compound  case  functional  remark  result
non-crystalline In–Ga–Zn oxide with [In]:[Ga]:[Zn] = 1:1:4  Zn atom (bonded to 4 O; 3.16 Å from the defect) at interstitial H (charge +1; as a hydroxyl; nearest metals Zn at 2.4 Å, Zn at 2.4 Å, Zn at 2.5 Å, Zn at 2.7 Å and In at 2.7 Å)  HSE06 on r2SCAN geometries  such values missed their lab check; a learned potential made the glass  nuclear quadrupole coupling constant C_Q of ⁶⁷Zn -26.5 MHz
amorphous InZnO_x (In/Zn = 1/2)  Zn atom (bonded to 4 O; 3.22 Å from the defect) at interstitial H (charge -1; as H on metal; nearest metals Zn at 1.7 Å, In at 2.0 Å, Zn at 2.7 Å, In at 2.8 Å and Zn at 2.9 Å)  r2SCAN meta-GGA  such values missed their lab check; a learned potential made the glass; usually not the lowest form at this charge; includes a lasting rearrangement of the glass  nuclear quadrupole coupling constant C_Q of ⁶⁷Zn 20.3 MHz; η (EFG) 0.71
amorphous GaZnO_x (Ga/Zn = 1/1)  Zn atom (bonded to 4 O; 3.98 Å from the defect) at an O vacancy holding one H (charge +1; as H on metal; the missing O was bonded to 1 Ga and 3 Zn; nearest metals Zn at 1.9 Å, Zn at 1.9 Å, Ga at 2.0 Å, Zn at 2.4 Å and Zn at 3.7 Å)  HSE06 on r2SCAN geometries  such values missed their lab check; a learned potential made the glass  nuclear quadrupole coupling constant C_Q of ⁶⁷Zn 23.9 MHz
InGaZnO4 in the amorphous state  Zn atom (bonded to 4 O; 3.58 Å from the defect) at an O vacancy with one H 2.1 Å away (charge -1; as H on metal; the missing O was bonded to 1 Ga and 2 Zn; the metals nearest to the vacant site are Zn at 1.4 Å, Ga at 1.6 Å, Zn at 2.8 Å, Zn at 3.4 Å and Zn at 3.6 Å)  LAK on r2SCAN geometries  such values missed their lab check; a learned potential made the glass; metals trap two of the electrons, and in HSE06 such forms are almost never as stable as charge +1  nuclear quadrupole coupling constant C_Q of ⁶⁷Zn 45.3 MHz
amorphous GaZnO_x (Ga/Zn = 1/5)  Zn atom (bonded to 4 O; 2.82 Å from the defect) at interstitial H (charge -1; as H on metal; nearest metals Zn at 1.7 Å, Zn at 1.8 Å, Zn at 2.8 Å, Zn at 3.3 Å and Zn at 3.4 Å)  LAK on r2SCAN geometries  such values missed their lab check; a learned potential made the glass; usually not the lowest form at this charge  nuclear quadrupole coupling constant C_Q of ⁶⁷Zn -33.6 MHz
non-crystalline In–Ga–Zn oxide with [In]:[Ga]:[Zn] = 3:2:1  Zn atom (bonded to 4 O; 3.69 Å from the defect) at interstitial H (charge -1; as a hydroxyl; nearest metals Ga at 2.3 Å, In at 2.5 Å, Ga at 2.5 Å, In at 2.6 Å and In at 2.9 Å)  LAK on r2SCAN geometries  such values missed their lab check; a learned potential made the glass; metals trap two of the electrons, and in HSE06 such forms are almost never as stable as charge +1; includes a lasting rearrangement of the glass  nuclear quadrupole coupling constant C_Q of ⁶⁷Zn -8.6 MHz
amorphous In-Ga-Zn oxide (In:Ga:Zn = 1:3:6)  Zn atom (bonded to 4 O; 2.70 Å from the defect) at interstitial H (charge -1; as a hydroxyl; nearest metals Zn at 2.3 Å, Zn at 2.3 Å, Zn at 2.6 Å, Zn at 2.7 Å and In at 2.8 Å)  LAK on r2SCAN geometries  such values missed their lab check; a learned potential made the glass; metals trap two of the electrons, and in HSE06 such forms are almost never as stable as charge +1  nuclear quadrupole coupling constant C_Q of ⁶⁷Zn -19.0 MHz
amorphous Ga-Zn oxide (Ga:Zn = 1:2)  Zn atom (bonded to 4 O at 1.93 to 1.98 Å), defect-free, quenched sample 3  r2SCAN with semicore states  such values missed their lab check; a learned potential made the glass  nuclear quadrupole coupling constant C_Q of ⁶⁷Zn -15.9 MHz
amorphous InZnO_x (In/Zn = 1/5)  Zn atom (bonded to 4 O; 2.75 Å from the defect) at an O vacancy (charge +2; the missing O was bonded to 1 In and 3 Zn; nearest metals Zn at 2.4 Å, Zn at 2.5 Å, Zn at 2.7 Å, Zn at 3.1 Å and In at 3.1 Å)  LAK on r2SCAN geometries  such values missed their lab check; a learned potential made the glass; includes a lasting rearrangement of the glass; the sign means little, as η is near 1  nuclear quadrupole coupling constant C_Q of ⁶⁷Zn -31.9 MHz
non-crystalline In–Ga–Zn oxide with [In]:[Ga]:[Zn] = 2:1:3  Zn atom (bonded to 4 O; to 5 O without the defect; 3.06 Å from the defect) at an O vacancy (charge 0; the missing O was bonded to 2 In and 2 Zn; nearest metals In at 1.3 Å, Zn at 2.1 Å, In at 2.4 Å, Zn at 3.1 Å and Zn at 3.1 Å)  HSE06 on r2SCAN geometries  such values missed their lab check; a learned potential made the glass  nuclear quadrupole coupling constant C_Q of ⁶⁷Zn -16.1 MHz
non-crystalline In–Ga–Zn oxide with [In]:[Ga]:[Zn] = 1:3:2  Zn atom (bonded to 4 O; 3.81 Å from the defect) (the higher in coupling of 2 such) at an O vacancy (charge 0; the missing O was bonded to 2 Ga and 1 Zn; nearest metals Ga at 1.5 Å, Ga at 1.6 Å, Zn at 1.9 Å, Ga at 3.5 Å and Zn at 3.5 Å)  LAK on r2SCAN geometries  such values missed their lab check; a learned potential made the glass  nuclear quadrupole coupling constant C_Q of ⁶⁷Zn 22.6 MHz
amorphous InZnO_x (In/Zn = 1/3)  Zn atom (bonded to 4 O; to 5 O without the defect; 2.66 Å from the defect) at an O vacancy with one H 3.4 Å away (charge -1; as H on metal; the missing O was bonded to 3 In and 1 Zn; the metals nearest to the vacant site are In at 1.7 Å, Zn at 2.0 Å, Zn at 2.2 Å, Zn at 2.7 Å and Zn at 3.0 Å)  LAK on r2SCAN geometries  such values missed their lab check; a learned potential made the glass; it may ionize in a larger cell; metals trap two of the electrons, and in HSE06 such forms are almost never as stable as charge +1  nuclear quadrupole coupling constant C_Q of ⁶⁷Zn 14.9 MHz
amorphous Ga-Zn oxide (Ga:Zn = 2:1)  Zn atom (bonded to 4 O; 3.56 Å from the defect) at an O vacancy holding two H (charge 0; as two H on metals; the missing O was bonded to 2 Ga and 1 Zn; nearest metals Ga at 1.7 Å, Ga at 1.9 Å, Zn at 2.0 Å, Zn at 3.0 Å and Ga at 3.1 Å)  r2SCAN meta-GGA  such values missed their lab check; a learned potential made the glass  nuclear quadrupole coupling constant C_Q of ⁶⁷Zn -22.9 MHz; η (EFG) 0.46
amorphous GaZnO_x (Ga/Zn = 5/1)  Zn atom (bonded to 4 O; 3.71 Å from the defect) at an O vacancy holding one H (charge -1; as H on metal; the missing O was bonded to 3 Ga; nearest metals Ga at 1.9 Å, Ga at 2.0 Å, Ga at 2.5 Å, Ga at 2.9 Å and Zn at 3.0 Å)  HSE06 on r2SCAN geometries  such values missed their lab check; a learned potential made the glass; metals trap two of the electrons; includes a lasting rearrangement of the glass  nuclear quadrupole coupling constant C_Q of ⁶⁷Zn 27.5 MHz
non-crystalline In–Ga–Zn oxide with [In]:[Ga]:[Zn] = 3:1:2  Zn atom (bonded to 4 O; 3.19 Å from the defect) at interstitial H (charge -1; as H on metal; nearest metals Ga at 1.7 Å, In at 1.9 Å, In at 2.3 Å, Zn at 3.2 Å and Ga at 3.5 Å)  LAK on r2SCAN geometries  such values missed their lab check; a learned potential made the glass; usually not the lowest form at this charge  nuclear quadrupole coupling constant C_Q of ⁶⁷Zn 17.0 MHz
non-crystalline In–Ga–Zn oxide with [In]:[Ga]:[Zn] = 5:1:6  Zn atom (bonded to 4 O at 1.93 to 2.02 Å), non-defective cell, melt-quench realization 7  r2SCAN with semicore states  such values missed their lab check; a learned potential made the glass  nuclear quadrupole coupling constant C_Q of ⁶⁷Zn 26.7 MHz